Cs2Cu5Se4 in Cmcm, orthorhombic (structure optimized with r2SCAN, axes chosen so that b > c > a) was studied in LAK + Boltzmann transport with a constant mean free path (remark: the same calculation in r2SCAN missed its lab check; a component's sign depends on the scattering that is assumed; so anisotropic that a polycrystal's value can lie far from the mean; numerically unsure, as it hardly conducts in one direction), where its ordinary Hall coefficient R0 at 295 K in a weak field parallel to a (negative for electron-like carriers) equals 161 ×10⁻¹⁰ m³/C, its ordinary Hall coefficient R0 at 295 K in a weak field parallel to b (negative for electron-like carriers) equals 13.4 ×10⁻¹⁰ m³/C, its ordinary weak-field Hall coefficient at 295 K with the field along the c axis (negative for electron-like carriers) equals 10.7 ×10⁻¹⁰ m³/C and its orientation-averaged normal Hall coefficient at 295 K (low field, negative for n-type conduction) equals 61.5 ×10⁻¹⁰ m³/C.
Na2AuSn3 in P6_3/mmc, hexagonal (r2SCAN lattice parameters and atomic positions) was studied in LAK + Boltzmann transport with a constant mean free path (remark: the same calculation in r2SCAN missed its lab check; the mean Hall coefficient's sign depends on the scattering that is assumed), where its ordinary Hall coefficient R0 at 295 K in a weak field parallel to a (negative for electron-like carriers) equals -8.56 ×10⁻¹⁰ m³/C, its ordinary weak-field Hall coefficient at 295 K with the field along the c axis (negative for electron-like carriers) equals 11.1 ×10⁻¹⁰ m³/C and its orientation-averaged normal Hall coefficient at 295 K (low field, negative for n-type conduction) equals -2.02 ×10⁻¹⁰ m³/C.